First-principles data

1. SrIn2Se4 (space group Fddd), (121) surface: r2SCAN surface energy γ 0.40 J m⁻²
2. TaNb2Mo2 (space group #63), (131) facet: r2SCAN surface energy γ 2.85 J m⁻²
3. TlMn2Se4 (space group #10), (112) facet: r2SCAN surface energy γ 0.23 J m⁻²
4. Sr2BiO4 (space group #55), (111) facet: r2SCAN surface energy γ 0.66 J m⁻²
5. Ac6OsO12 (space group #148), (0001) facet: r2SCAN surface energy γ 0.66 J m⁻²
6. NdPd2O4 (space group #88), (110) facet: r2SCAN surface energy γ 1.54 J m⁻²
7. Zn3Hf2O7 (space group #36), (001) facet: r2SCAN surface energy γ 1.42 J m⁻²
8. CaNiIn2 (space group #63), (170) facet, no spin: r2SCAN+rVV10 surface energy γ 1.03 J m⁻²
9. Ga4SnSb2Te (space group #82), (102) facet: r2SCAN surface energy γ 0.54 J m⁻²
10. CdZn2S3 (space group #9), (010) facet: r2SCAN surface energy γ 0.50 J m⁻²
11. Ca3Al2As4 (space group #15), (20-1) facet: r2SCAN+rVV10 (remark: may be polar) surface energy γ 0.89 J m⁻²
12. Sc2Sn2O7 (space group P21/c), (111) surface: r2SCAN surface energy γ 1.02 J m⁻²
13. BaPd4Bi2 (space group #140), (310) facet: r2SCAN surface energy γ 0.72 J m⁻²
14. cinnabar (mercury(II) sulfide), (10-10) facet: r2SCAN+rVV10 surface energy γ 0.33 J m⁻²
15. Hf5N2 (space group #166), (10-14) facet: r2SCAN surface energy γ 2.00 J m⁻²
16. NiGeTeO6 (space group #102), (100) facet: r2SCAN+U surface energy γ 1.30 J m⁻²
17. Sr5In2Bi6 (space group Pbam), (120) surface: r2SCAN+rVV10 surface energy γ 0.52 J m⁻²
18. Cu2ZnGeSe2S2 (space group #31), (010) facet: r2SCAN surface energy γ 0.21 J m⁻²
19. Sr3Nb4O12 (space group #204), (310) facet: r2SCAN surface energy γ 1.34 J m⁻²
20. CdVO3 (space group #62), (011) facet: r2SCAN+rVV10 surface energy γ 0.90 J m⁻²
21. ThBi (space group Pm-3m), (110) surface: r2SCAN surface energy γ 0.68 J m⁻²
22. Ta2V3Si (space group #194), (0001) facet: r2SCAN surface energy γ 2.91 J m⁻²
23. CsAuTe (space group Pmma), (012) surface: r2SCAN+rVV10 surface energy γ 0.28 J m⁻²
24. Cu2ZrTe3 (space group #12), (100) facet: r2SCAN+rVV10 surface energy γ 0.41 J m⁻²
25. germanium disulphide (space group #43), (110) facet: r2SCAN surface energy γ 0.31 J m⁻²
26. Ni3RhSi4 (space group #31), (211) facet, no spin: r2SCAN surface energy γ 1.88 J m⁻²
27. ordered YMg0.5Zn1.5 (space group #164), (10-13) facet: r2SCAN surface energy γ 1.21 J m⁻²
28. In7Te (space group #225), (110) facet: r2SCAN+rVV10 surface energy γ 0.32 J m⁻²
29. Ga5As3Te3 (space group #7), (100) facet: r2SCAN+rVV10 (remark: may be polar) surface energy γ 0.63 J m⁻²
30. Sc3GaS (space group #62), (101) facet: r2SCAN (remark: perhaps lowered by a distortion) surface energy γ 1.20 J m⁻²
31. TaAl5 (space group #182), (20-21) facet: r2SCAN+rVV10 surface energy γ 1.71 J m⁻²
32. Sc2Zr5O13 (space group R3), (3-2-12) surface: r2SCAN surface energy γ 1.06 J m⁻²